DFT results

Calculations on the gas-phase oxidative addition of CH3OH to RhCl(PF3)2 to form RhH(CH3O)Cl(PF3)2 with transition-state theory with Eckart tunneling on PBE0-D3(BJ)//ωB97X-D3(BJ) (remark: the same calculation in ωB97M-V missed its lab check on rates; may be far slower at low pressure) yield a decadic logarithm of the reaction rate constant in cm³ per molecule per second at 100 °C in the high-pressure limit of -24.4, a decadic logarithm of the reaction rate constant in cm³ per molecule per second at 200 °C in the high-pressure limit of -22.3, a decadic logarithm of the reaction rate constant in cm³ per molecule per second at 300 °C in the high-pressure limit of -21.0 and a decadic logarithm of the reaction rate constant in cm³ per molecule per second at 400 °C in the high-pressure limit of -19.9.
Calculations on the gas-phase addition Ta((CH3)3CN)(N(CH3)2)3 + BH3 → TaH(BH2NC(CH3)3)(N(CH3)2)3 with transition-state theory with Eckart tunneling on ωB97M-V//ωB97X-D3(BJ) (remark: not checked against measurements; in ωB97M-V at 300 °C it's limited by collisions, so only an upper bound; part of the path wasn't followed, so the barrier may be higher; overstated, as the saddle lies below the reactants; may be far slower at low pressure; the pair may be trapped as a complex) yield a decadic logarithm of the reaction rate constant in cm³ per molecule per second at 100 °C in the high-pressure limit of -9.2, a decadic logarithm of the reaction rate constant in cm³ per molecule per second at 200 °C in the high-pressure limit of -9.2, a decadic logarithm of the reaction rate constant in cm³ per molecule per second at 300 °C in the high-pressure limit of -9.1 and a decadic logarithm of the reaction rate constant in cm³ per molecule per second at 400 °C in the high-pressure limit of -9.1.
With transition-state theory with Eckart tunneling on r²SCAN-D4//ωB97X-D3(BJ), we obtain for the gas-phase abstraction Al(C2H5)3 + OH → Al(CH3CH)(C2H5)2 + H2O (remark: in ωB97M-V at 300 °C it's limited by collisions, so only an upper bound; overstated, as the saddle lies below the reactants; the pair may be trapped as a complex) a decadic logarithm of the reaction rate constant in cm³ per molecule per second at 100 °C in the high-pressure limit of -9.2, a decadic logarithm of the reaction rate constant in cm³ per molecule per second at 200 °C in the high-pressure limit of -9.2, a decadic logarithm of the reaction rate constant in cm³ per molecule per second at 300 °C in the high-pressure limit of -9.1 and a decadic logarithm of the reaction rate constant in cm³ per molecule per second at 400 °C in the high-pressure limit of -9.1.
Calculations on the gas-phase abstraction Ru(cymene)(tmm) + OH → Ru(cyclo[C(CH(CH2)(CH3))CHCHC(CH3)CHCH])(tmm) + H2O (cymene: p-cymene, tmm: trimethylenemethane) with transition-state theory with Eckart tunneling on PW6B95-D3(BJ)//ωB97X-D3(BJ) (remark: not checked against measurements) yield a decadic logarithm of the reaction rate constant in cm³ per molecule per second at 100 °C in the high-pressure limit of -12.1, a decadic logarithm of the reaction rate constant in cm³ per molecule per second at 200 °C in the high-pressure limit of -12.4, a decadic logarithm of the reaction rate constant in cm³ per molecule per second at 300 °C in the high-pressure limit of -12.6 and a decadic logarithm of the reaction rate constant in cm³ per molecule per second at 400 °C in the high-pressure limit of -12.7.
Calculations on the metathesis reaction IrF6 + Al(CH3)3 → Ir(CH3)F5 + Al(CH3)2F in the gas phase with transition-state theory with Eckart tunneling on ωB97M-V//ωB97X-D3(BJ) (remark: not checked against measurements; in ωB97M-V at 300 °C it's limited by collisions, so only an upper bound; overstated, as the saddle lies below the reactants; the pair may be trapped as a complex; strong spin-orbit coupling is left out) yield a decadic logarithm of the reaction rate constant in cm³ per molecule per second at 100 °C in the high-pressure limit of -9.5, a decadic logarithm of the reaction rate constant in cm³ per molecule per second at 200 °C in the high-pressure limit of -9.5, a decadic logarithm of the reaction rate constant in cm³ per molecule per second at 300 °C in the high-pressure limit of -9.4 and a decadic logarithm of the reaction rate constant in cm³ per molecule per second at 400 °C in the high-pressure limit of -9.4.
Calculations on the gas-phase oxidative addition Ir(acac)(CO)2 + CH3CH2I → Ir(C2H5)(acac)I(CO)2 (acac: acetylacetonate) with transition-state theory with Eckart tunneling on PW6B95-D3(BJ)//ωB97X-D3(BJ) (remark: the same calculation in ωB97M-V missed its lab check on rates; may be far slower at low pressure; backside and radical paths weren't searched) yield a decadic logarithm of the reaction rate constant in cm³ per molecule per second at 100 °C in the high-pressure limit of -38.2, a decadic logarithm of the reaction rate constant in cm³ per molecule per second at 200 °C in the high-pressure limit of -33.3, a decadic logarithm of the reaction rate constant in cm³ per molecule per second at 300 °C in the high-pressure limit of -30.1 and a decadic logarithm of the reaction rate constant in cm³ per molecule per second at 400 °C in the high-pressure limit of -27.8.
With transition-state theory with Eckart tunneling on PW6B95-D3(BJ)//ωB97X-D3(BJ), we obtain for the metathesis reaction InCl3 + SiH2Cl2 → InHCl2 + SiHCl3 in the gas phase (remark: not checked against measurements) a decadic logarithm of the reaction rate constant in cm³ per molecule per second at 100 °C in the high-pressure limit of -24.0, a decadic logarithm of the reaction rate constant in cm³ per molecule per second at 200 °C in the high-pressure limit of -22.0, a decadic logarithm of the reaction rate constant in cm³ per molecule per second at 300 °C in the high-pressure limit of -20.8 and a decadic logarithm of the reaction rate constant in cm³ per molecule per second at 400 °C in the high-pressure limit of -19.9.
Calculations on the gas-phase reaction Si(CH3)3(OCH3) + C6H5OH → Si(CH3)3(OC6H5) + CH3OH (second reactant: a molecular model of a phenolic hydroxyl; surface modeled: an oxidised carbon mask, or a resist) with transition-state theory with Eckart tunneling on r²SCAN-D4//ωB97X-D3(BJ) (remark: not checked against measurements) yield a decadic logarithm of the reaction rate constant in cm³ per molecule per second at 100 °C in the high-pressure limit of -32.0, a decadic logarithm of the reaction rate constant in cm³ per molecule per second at 200 °C in the high-pressure limit of -28.7, a decadic logarithm of the reaction rate constant in cm³ per molecule per second at 300 °C in the high-pressure limit of -26.5 and a decadic logarithm of the reaction rate constant in cm³ per molecule per second at 400 °C in the high-pressure limit of -25.0.
With transition-state theory with Eckart tunneling on ωB97M-V//ωB97X-D3(BJ), we obtain for the metathesis reaction GaF3 + Si2H6 → GaHF2 + SiH3SiH2F in the gas phase (remark: not checked against measurements; overstated, as the saddle lies below the reactants) a decadic logarithm of the reaction rate constant in cm³ per molecule per second at 100 °C in the high-pressure limit of -14.7, a decadic logarithm of the reaction rate constant in cm³ per molecule per second at 200 °C in the high-pressure limit of -14.5, a decadic logarithm of the reaction rate constant in cm³ per molecule per second at 300 °C in the high-pressure limit of -14.4 and a decadic logarithm of the reaction rate constant in cm³ per molecule per second at 400 °C in the high-pressure limit of -14.2.
Calculations on the gas-phase protolysis MoO2Cl2 + HI → MoO2ClI + HCl with transition-state theory with Eckart tunneling on CCSD(T)//ωB97X-D3(BJ) (remark: the same calculation in ωB97M-V missed its lab check on rates; its basis overbinds saddles with such heavy atoms, so the barrier is probably too low) yield a decadic logarithm of the reaction rate constant in cm³ per molecule per second at 100 °C in the high-pressure limit of -20.9, a decadic logarithm of the reaction rate constant in cm³ per molecule per second at 200 °C in the high-pressure limit of -19.3, a decadic logarithm of the reaction rate constant in cm³ per molecule per second at 300 °C in the high-pressure limit of -18.2 and a decadic logarithm of the reaction rate constant in cm³ per molecule per second at 400 °C in the high-pressure limit of -17.4.
Calculations on the gas-phase formation of Ir(CH3O)F5 and HF from IrF6 and CH3OH by protonolysis with transition-state theory with Eckart tunneling on ωB97M-V//ωB97X-D3(BJ) (remark: this method missed its lab check on rates; strong spin-orbit coupling is left out) yield a decadic logarithm of the reaction rate constant in cm³ per molecule per second at 100 °C in the high-pressure limit of -22.6, a decadic logarithm of the reaction rate constant in cm³ per molecule per second at 200 °C in the high-pressure limit of -20.4, a decadic logarithm of the reaction rate constant in cm³ per molecule per second at 300 °C in the high-pressure limit of -18.8 and a decadic logarithm of the reaction rate constant in cm³ per molecule per second at 400 °C in the high-pressure limit of -17.7.
With transition-state theory with Eckart tunneling on PBE0-D3(BJ)//ωB97X-D3(BJ), we obtain for the gas-phase reaction MoOF4 + Si(NH2)(OSiH3)3 → MoO(NHSi(OSiH3)3)F3 + HF (second reactant: a molecular model of an amino group on oxide; surface modeled: silicon oxynitride) (remark: not checked against measurements) a decadic logarithm of the reaction rate constant in cm³ per molecule per second at 100 °C in the high-pressure limit of -18.6, a decadic logarithm of the reaction rate constant in cm³ per molecule per second at 200 °C in the high-pressure limit of -18.1, a decadic logarithm of the reaction rate constant in cm³ per molecule per second at 300 °C in the high-pressure limit of -17.7 and a decadic logarithm of the reaction rate constant in cm³ per molecule per second at 400 °C in the high-pressure limit of -17.4.
Calculations on the gas-phase formation of Nb(NH2NH)F4 and HF from NbF5 and N2H4 by protonolysis with transition-state theory with Eckart tunneling on r²SCAN-D4//ωB97X-D3(BJ) (remark: the same calculation in ωB97M-V missed its lab check on rates; the pair may be trapped as a complex) yield a decadic logarithm of the reaction rate constant in cm³ per molecule per second at 100 °C in the high-pressure limit of -15.7, a decadic logarithm of the reaction rate constant in cm³ per molecule per second at 200 °C in the high-pressure limit of -15.5, a decadic logarithm of the reaction rate constant in cm³ per molecule per second at 300 °C in the high-pressure limit of -15.3 and a decadic logarithm of the reaction rate constant in cm³ per molecule per second at 400 °C in the high-pressure limit of -15.2.
Calculations on the gas-phase reaction HfCpCl3 + Si(CH3)(OSiH3)3 → Hf(CH3)Cl3 + Si(OSiH3)3(cyclo[CHCHCHCHCH]) (second reactant: a molecular model of a methyl; surface modeled: a low-k organosilicate) with transition-state theory with Eckart tunneling on PW6B95-D3(BJ)//ωB97X-D3(BJ) (remark: not checked against measurements; another of the model's groups binds in the highest saddle, which may lie too low; part of the path wasn't followed, so the barrier may be higher) yield a decadic logarithm of the reaction rate constant in cm³ per molecule per second at 100 °C in the high-pressure limit of -49.0, a decadic logarithm of the reaction rate constant in cm³ per molecule per second at 200 °C in the high-pressure limit of -42.4, a decadic logarithm of the reaction rate constant in cm³ per molecule per second at 300 °C in the high-pressure limit of -38.0 and a decadic logarithm of the reaction rate constant in cm³ per molecule per second at 400 °C in the high-pressure limit of -34.9.
Calculations on the gas-phase reaction C6H5NH2 + SiCl(OSiH3)3 → HCl + Si(OSiH3)3(NHC6H5) (second reactant: a molecular model of a chloride; surface modeled: silica) with transition-state theory with Eckart tunneling on PBE0-D3(BJ)//ωB97X-D3(BJ) (remark: not checked against measurements) yield a decadic logarithm of the reaction rate constant in cm³ per molecule per second at 100 °C in the high-pressure limit of -23.8, a decadic logarithm of the reaction rate constant in cm³ per molecule per second at 200 °C in the high-pressure limit of -22.5, a decadic logarithm of the reaction rate constant in cm³ per molecule per second at 300 °C in the high-pressure limit of -21.6 and a decadic logarithm of the reaction rate constant in cm³ per molecule per second at 400 °C in the high-pressure limit of -21.0.
Calculations on the metathesis reaction BCl3 + SiH4 → BHCl2 + SiH3Cl in the gas phase with transition-state theory with Eckart tunneling on PBE0-D3(BJ)//ωB97X-D3(BJ) (remark: not checked against measurements) yield a decadic logarithm of the reaction rate constant in cm³ per molecule per second at 100 °C in the high-pressure limit of -25.3, a decadic logarithm of the reaction rate constant in cm³ per molecule per second at 200 °C in the high-pressure limit of -22.6, a decadic logarithm of the reaction rate constant in cm³ per molecule per second at 300 °C in the high-pressure limit of -20.9 and a decadic logarithm of the reaction rate constant in cm³ per molecule per second at 400 °C in the high-pressure limit of -19.6.